{"compound": "cubic SrPd2(100) on a cubic LuMg(100) substrate", "method": "r²SCAN+rVV10", "W_sep [J/m2]": 3.06, "shortest nearest-neighbour distance across the interface [Å]": 2.50, "work function difference (SrPd2 minus LuMg) [eV]": 0.62}
{"compound": "orthorhombic SrCaSi(001) on a monoclinic Nb2O5(100) substrate", "method": "r²SCAN+rVV10", "W_sep [J/m2]": 1.56, "shortest nearest-neighbour distance across the interface [Å]": 2.29, "interfacial dipole shift [eV]": -2.45}
{"compound": "cubic LaZn(100) on a cubic TiNiSn(100) substrate", "method": "r²SCAN+rVV10", "remark": "this method failed a lab check: work of separation", "W_sep [J/m2]": 2.70}
{"compound": "Cu3Au(111) on top of tungsten carbide-structured MoC(10−11)", "method": "r²SCAN+rVV10", "W_sep [J/m2]": 2.99, "Wad (capped at 2γ_metal) [J/m2]": 2.99, "contact angle [°]": 33, "separation between the metal and substrate slabs [Å]": 2.09}